Calculated properties

an As dangling bond (backed by two Ga) near the interface of Al2O3 on As-terminated GaAs(001), 0.7 Å into the GaAs from interface 1, the upper As-terminated (001) face of GaAs against Al2O3 by DFT-HSE06 (remark: one site in one model; a metastable level; this method failed its lab check on Si and SiC) -> transition level above valence band of GaAs (+1/0) 1.06 eV, transition level above valence band of GaAs (0/-1) 0.67 eV
H interstitial near where pseudomorphic Al$_{0.25}$Ga$_{0.75}$As meets the (001) face of GaAs, 5.6 Å into the Al0.25Ga0.75As from interface 1, bonded to 1 As + 1 Ga at charge +1, bonded to 1 Al at charge -1 by TASK (remark: one site in one model; the same calculation in HSE06 missed its lab check) -> transition level above valence band of GaAs (+1/-1) 0.63 eV